Computed values

trigonal GaAlBN3 [P3m1] by LDA → computed energy band gap 1.67 eV
rhombohedral GaAlNP [R3m], at p = 2.5 GPa by PBEsol → computed energy band gap 0.00 eV
trigonal AlInGa2O6 [P-3m1], +0.5% biaxial strain parallel to (0001) by PBEsol+D3 (remark: doubtful) → harmonic mean of the directional hole effective masses 1.865 m₀
trigonal MgCdZn2O4 [P3m1] by PBEsol → lattice parameter a 3.316 Å, c-axis length 10.82 Å, crystallographic density Dx 5.343 g cm⁻³, average distance from each atom to its closest neighbor 1.991 Å
rhombohedral BaTiO3 [R3m], +2% biaxial strain parallel to (0001) by LDA+SOC → computed lowest direct bandgap 3.098 eV; vs expt.: unstrained BaTiO3 (tetragonal, P4mm): smallest direct gap = 3.05 eV (single crystal, 298 K, from k^2 extrapolation, optical absorption edge)
NaYCr3O8 [P3m1] by PBE+U → E_f -2.31 eV atom⁻¹
hexagonal NbSiC2 [P63mc] by PBEsol → E_f 0.13 eV atom⁻¹
GeC5Si2 [Cm], +1% uniaxial strain along [100] by MACE-MPA-0 (machine-learned potential) → strain-induced change in total energy 1.400 meV/atom, uniaxial stress (+ tensile, − compressive) 4.563 GPa
tetragonal Ta2N [I41/amd] by LDA → crystallographic density Dx 16.27 g cm⁻³, average distance from each atom to its closest neighbor 2.135 Å, lattice parameter a 4.354 Å, c-axis length 8.093 Å, average distance from the Ta site to its 3 nearest neighbors 2.165 Å; vs expt.: Ta2N (P63/mmc): density = 15.6 g/cm³ (300 K, bulk material)
alpha-CsPbI3 by vdW-DF2 → Poisson's ratio νH in the Hill approximation 0.318, longitudinal wave velocity of the polycrystalline aggregate 2.433 km/s, polycrystalline shear wave velocity 1.257 km/s, elastic-constant Debye temperature TD 110.4 K
orthorhombic Ba2FeVO6 [Pmm2], -3% biaxial strain parallel to (100) by PET-OMat-S (machine-learned potential) → strain-induced change in total energy 13.88 meV/atom, average of the two in-plane principal stresses (tension taken as positive) -6.101 GPa
SrMn2BiO6 [I4mm] by PBEsol → near-Fermi-level density of states (DOS, window half-width ≈ 0.2 eV) 0.123 states/eV per atom, spin polarisation in the vicinity of the Fermi level 92.28 %, maximum local spin moment 2.757 μ_B